Computed values

compound; symmetry; method; result
SrNiGa; P4/nmm; r2SCAN meta-GGA; ρλ product along the least favorable axis 28.3 ×10⁻¹⁶ Ω m²
Al₂Ni₅Ti; I4/mmm; r2SCAN meta-GGA; ρλ product along the least favorable axis 26.5 ×10⁻¹⁶ Ω m²
NiPd2Pt6; C2/m; r2SCAN meta-GGA; "ρλ product along the least favorable axis 12.0 ×10⁻¹⁶ Ω m²; degree of transport spin polarisation 15 %"
4Ha-NbSe₂; -; r2SCAN+rVV10; "ρλ product along the least favorable axis 155 ×10⁻¹⁶ Ω m²; degree of transport spin polarisation 6 %"
Bi₂SnSr₂; P4/mbm; r2SCAN+rVV10; ρλ product along the least favorable axis 26.2 ×10⁻¹⁶ Ω m²
Nb₈Ru; I4/mmm; r2SCAN meta-GGA; ρλ product along the least favorable axis 9.36 ×10⁻¹⁶ Ω m²
Rh3Al5; Cmmm; r2SCAN meta-GGA; ρλ product along the least favorable axis 18.4 ×10⁻¹⁶ Ω m²
Pd₈Ti₂Zr; C2/m; r2SCAN meta-GGA; ρλ product along the least favorable axis 23.2 ×10⁻¹⁶ Ω m²
Ag₂Ge₄NbZr; P4mm; r2SCAN meta-GGA; ρλ product along the least favorable axis 56.1 ×10⁻¹⁶ Ω m²
CaRh2GaSn; P4/nmm; r2SCAN meta-GGA; ρλ product along the least favorable axis 29.3 ×10⁻¹⁶ Ω m²
Al₂Ca₃Ga₉; Immm; r2SCAN meta-GGA; ρλ product along the least favorable axis 17.6 ×10⁻¹⁶ Ω m²
SSc₄Se₂; Cmmm; r2SCAN meta-GGA; ρλ product along the least favorable axis 41.4 ×10⁻¹⁶ Ω m²
STi; P-6m2; r2SCAN meta-GGA; ρλ product along the least favorable axis 88.9 ×10⁻¹⁶ Ω m²
BRuTa; Pbam; r2SCAN meta-GGA; ρλ product along the least favorable axis 55.2 ×10⁻¹⁶ Ω m²
BiMnO₆Ru; P4₂nm; r2SCAN+U; "ρλ product along the least favorable axis 195 ×10⁻¹⁶ Ω m²; degree of transport spin polarisation -5 %"
Ba8IrPd3; C222; r2SCAN meta-GGA; ρλ product along the least favorable axis 57.8 ×10⁻¹⁶ Ω m²